Calculated properties

* bare Rh(111), F atom (in F4W; bonded to W; one of 4 alike) of the adsorbed product of the step WF5* → WF4* + F* (earlier: WF6 dissociates at its bond to F), coverage 1.01 per nm²: r2SCAN ΔSCF on r2SCAN+rVV10 geometries (remark: its lab check passed, but had no case like this; the product may have lower forms) binding energy of the F 1s photoemission line (zero at the Fermi level, calibrated using one measured line) 684.55 eV
* adsorbate-free β-Ga₂O₃(010), F atom (bonded to C; F-C 1.33 Å; one of 3 alike) of intact adsorbed hexafluoroacetylacetone (enol), coverage 0.73 per nm²: HSE06 ΔSCF on r2SCAN+rVV10 geometries (remark: its lab check passed, but had no case like this; the surface is metastable, as it has a lower form; at best metastable, as a reacted form is lower; a bond of the surface opens) F 1s BE (vs. E_vac of the adsorbate-free surface, one-point calibration to experiment) 693.81 eV
* bare (10-10) face of AlN, F atom (bonded to C, and to Al of the surface) of intact adsorbed octafluorocyclobutane, coverage 1.08 per nm²: HSE06 ΔSCF on r2SCAN+rVV10 geometries (remark: its lab check passed, but had no case like this; less sure, as electrons probably drifted into a level that the hole pulls down) F 1s BE (vs. E_vac of the adsorbate-free surface, one-point calibration to experiment) 694.43 eV
* fluorinated monoclinic HfO2(-111), with 18.3 F per nm², F atom (bonded to C; F-C 1.31 Å; one of 4 alike) of intact adsorbed hexafluorobutadiene, coverage 0.76 per nm²: HSE06 ΔSCF on r2SCAN+rVV10 geometries (remark: its lab check passed, but had no case like this; the surface is metastable, as it has a lower form) F 1s BE (vs. E_vac of the adsorbate-free surface, one-point calibration to experiment) 694.26 eV
* bare InP(110), F atom (bonded to P of the surface; one of 2 alike) of reacted NF3 (split into N (on In and P), 2 × F (on P) and F (on In)), coverage 0.68 per nm²: PBEsol ΔSCF on r2SCAN+rVV10 geometries (remark: its lab check passed, but had no case like this; other products may be lower) F 1s BE (vs. E_vac of the adsorbate-free surface, one-point calibration to experiment) 690.87 eV
* bare GaN(10-10), F atom (bonded to Mo, and to Ga of the surface; F-Mo 2.11 Å, F-surface Ga 2.04 Å; one of 2 alike) of intact adsorbed MoF6, coverage 1.01 per nm²: r2SCAN ΔSCF on r2SCAN+rVV10 geometries (remark: its lab check passed, but had no case like this) F 1s BE (vs. E_vac of the adsorbate-free surface, one-point calibration to experiment) 689.55 eV
* a-HfO₂/a-In₃GaZn₂O₈ stack, added F atom (bonded to 2 In at 2.13 to 2.32 Å and 1 Ga at 2.17 Å; 2.8 Å into the amorphous In3GaZn2O8 from the interface) at an O vacancy with added F (charge +1; 2.8 Å into the amorphous In3GaZn2O8 from the interface) in a stack: HSE06 ΔSCF (remark: atoms' shifts narrowly missed their lab check; one small model of the interface) F 1s core-electron binding energy (CEBE) relative to Ev of amorphous In₃GaZn₂O₈, after one-point calibration to experiment 682.95 eV
* Ge(100)-(2×1) slab with one OH at the same end of every dimer in a row and one H at the opposite end, F atom (bonded to Ge of the surface; accepting an H bond from O) of reacted XeF2 (split into Xe (with no bond to the surface) and 2 × F (on Ge)), coverage 0.78 per nm²: r2SCAN ΔSCF on r2SCAN+rVV10 geometries (remark: its lab check passed, but had no case like this; other products may be lower) F 1s BE (vs. E_vac of the adsorbate-free surface, one-point calibration to experiment) 688.96 eV
* clean anatase TiO₂(101), F atom (bonded to C, and to Ti of the surface) of intact adsorbed CHF3, coverage 0.86 per nm²: PBEsol ΔSCF on r2SCAN+rVV10 geometries (remark: its lab check passed, but had no case like this) F 1s BE (vs. E_vac of the adsorbate-free surface, one-point calibration to experiment) 693.27 eV
* SiO2 on the polar faces of 4H-SiC (model 4), added F atom (bonded to 1 Si at 1.61 Å; 0.3 Å into the amorphous SiO2 from the interface at the Si face (0001) of 4H-SiC) at a regular C-C bond with added 2 F (charge +1; spin moment 1 μB; 0.1 Å into the 4H-SiC from the interface at the Si face (0001) of 4H-SiC) in a stack: HSE06 ΔSCF (remark: atoms' shifts narrowly missed their lab check; one small model of the interface; the mean of any spin-split line; the passivant doesn't stay bonded at the defect; a bond of the stack has broken; the named bond stays whole, and another breaks) binding-energy separation between the F 1s core level and the 4H-SiC VBM (calibrated with one measured line) 684.58 eV